[SevenNet-l3i5 (machine-learned potential)] Ti3Se4(0001) (P6_3/m), 3.6-Å-thick slab: surface energy = 0.47 J/m²
[WC] L10 NiCu(110) (P4/mmm), 14.0-Å-thick slab: surface energy = 2.52 J/m²
[DFT (r2SCAN)] WN (P63mc), (10-10) surface, 9.9 Å film: surface energy = 1.16 J/m²
[SevenNet-l3i5+D3(BJ) (machine-learned potential)] wolframite-type ScTaO4(001) (P2/c), 5.2-Å-thick slab: surface energy = 1.44 J/m²
[WC] permingeatite (Cu3SbSe4), (100) surface, 8.4-Å-thick slab (remark: doubtful: it includes the strain energy of another functional's geometry): surface energy = 0.67 J/m²
[PET-OMat-S (machine-learned potential)] Fe2NiO3 (I4/mmm), (001) surface, 13.0 Å film: surface energy = 0.57 J/m²
[DFT (PBEsol)] AuTeI (P21/c), (001) surface, 14.3 Å film: surface energy = 0.25 J/m²
[WC] InGaBi2 (R-3m), (11-20) surface, 4.3 Å film: surface energy = 0.45 J/m²
[DFT (PBEsol)] CoNi(11-20) (R-3m), 3.7-Å-thick slab: surface energy = 2.80 J/m²
[MACE-MPA-0 (machine-learned potential)] SnSiO4(100) (P-42_1m), 6.8-Å-thick slab: surface energy = 0.83 J/m²
[WC] A-type Lu2O3 (P-3m1), (0001) surface, 17.3 Å film (remark: doubtful: it includes the strain energy of another functional's geometry): surface energy = 0.88 J/m²
[MS2] chalcopyrite CuInSe2(110), 8.2-Å-thick slab (remark: doubtful: it includes the strain energy of another functional's geometry): surface energy = 0.37 J/m²
[DFT (PBEsol)] MgCuZnO3(11-20) (P3m1), 6.4-Å-thick slab: surface energy = 1.03 J/m²
[MACE-MPA-0 (machine-learned potential)] HfSnS4(010) (Pc), 18.9-Å-thick slab: surface energy = 0.29 J/m²
[DFT (LDA)] zinc-blende InSb(110), 6.8-Å-thick slab: surface energy = 0.55 J/m²
[vdW-DF-cx] CrTiHfN3(010) (Imm2), 8.6-Å-thick slab (remark: doubtful: it includes the strain energy of another functional's geometry): surface energy = 1.62 J/m²
[MACE-MPA-0 (machine-learned potential)] TiAl2 (Cmmm), (100) surface, 5.9 Å film: surface energy = 1.70 J/m²
[WC] wurtzite GaSb(10-10), 3.7-Å-thick slab (remark: doubtful: it includes the strain energy of another functional's geometry): surface energy = 0.43 J/m²
[PET-OMAD-S (machine-learned potential)] WMo(010) (Cmmm), 9.0-Å-thick slab: surface energy = 3.24 J/m²
[DFT (PBEsol)] rock-salt TiN (Fm-3m), (001) surface, 10.6 Å film (remark: doubtful: it includes the strain energy of another functional's geometry): surface energy = 1.57 J/m²
[RPBE] RuAl2(100) (I4/mmm), 15.6-Å-thick slab (remark: doubtful: it includes the strain energy of another functional's geometry): surface energy = 2.43 J/m²
[DFT (LDA)] quartz (SiO2) (P3_221), (0001) surface, 9.1-Å-thick slab (remark: doubtful: it includes the strain energy of another functional's geometry): surface energy = 2.50 J/m² [lab value: SiO2 (quartz, P3121): mean surface energy 0.78 J/m² (powder)]
[DFT (LDA)] monoclinic HfO2(001) (P2_1/c), 10.3-Å-thick slab (remark: doubtful: it includes the strain energy of another functional's geometry): surface energy = 2.17 J/m²
[r²SCAN+rVV10] CoRu(110) (P4/mmm), 10.8-Å-thick slab (remark: doubtful: it includes the strain energy of another functional's geometry): surface energy = 3.05 J/m²